crystal; case; method; total spin-up minus spin-down population of the F atoms [electrons]; total spin-up minus spin-down population of the Hf atoms [electrons]; total spin-up minus spin-down population of the Lu atoms [electrons]; total spin-up minus spin-down population of the O atoms [electrons]
monoclinic HfO2; lutetium atom occupying a hafnium lattice site adjacent to a fluorine atom occupying an oxygen lattice site, +1 charge state, spin-1/2, at the O site with 3 Hf neighbors at an average distance of 2.08 Å, near-C1 symmetry; r²SCAN on HSE06 geometries; 0.00; -0.04; 0.01; 1.03